3R-NbS2 by revPBE => DOS near E_F (about ±0.2 eV) 0.862 states/eV per atom, average electron speed at the Fermi level 2.472 10⁵ m/s
Zn3S2Te (P3m1) by Stillinger-Weber (force field) (remark: without LO-TO splitting) => ω_max(Γ) 445 1/cm
body-centered cubic Li by PBE+D3 => calculated E_g 0.00 eV; vs experimental value: band gap = 0 eV (bcc, a metal, no gap)
Co3Sn2 (R-3m), (0001) biaxial strain, ε = +4.5% by DFT-PBE (remark: doubtful) => E(ε) − E(0) 40.41 meV per atom, half-trace of the in-plane stress tensor (compression negative) 8.000 GPa
BaFe2TiO6 (R3), +2% axial strain along [0001] at fixed cross-section by SCAN => calculated E_g 1.40 eV
BaSnP2O8 (C2/m), -4.5% axial strain along [010] at fixed cross-section by vdW-DF-C09 => E(ε) − E(0) 19.87 meV per atom, uniaxial stress (tension positive) -10.81 GPa
Ga2AlPAs2 (I-4m2), +1.5% axial strain along [100] at fixed cross-section by GFN1-xTB (tight binding) => E(ε) − E(0) 1.702 meV per atom, uniaxial stress (tension positive) 1.545 GPa
Sc2Fe17C3 (R-3m) by DFT-PBEsol => DOS near E_F (about ±0.4 eV) 1.064 states/eV per atom, spin polarisation in the vicinity of the Fermi level -6.08 %, largest on-site spin moment 2.323 μ_B
CoCuAl2 (P-6m2) by DFT-PBE => V/N 13.0 Å³/atom
Cd3SSe2 (I-4m2) by DFT-r2SCAN => lowest Γ-point phonon frequency excluding acoustic modes (imaginary reported as negative) 39.88 1/cm
Pb3Zr2TiO9 (Amm2) by DFT-PBE (remark: doubtful) => CBM effective mass 1.92 m₀
ordered Ga0.5Al0.5N (P3m1) by PBE+D3(BJ) => CBM effective mass 0.25 m₀
BaBPF10 (P-62m) by DFT-PBE => E_f -3.05 eV per atom
ordered CoGe0.5Si0.5 (P21/m) by SCAN (remark: doubtful: it includes the strain energy of another functional's geometry) => E_f -0.33 eV per atom
LuZn3PAs2 (P-6m2), -1% uniaxial deformation along [0001] by PET-OMAD-S (machine-learned potential) => E(ε) − E(0) 1.203 meV per atom, uniaxial stress (tension positive) -1.611 GPa
In4Sb3N (P-43m) by DFT-PBE => E_f 0.12 eV per atom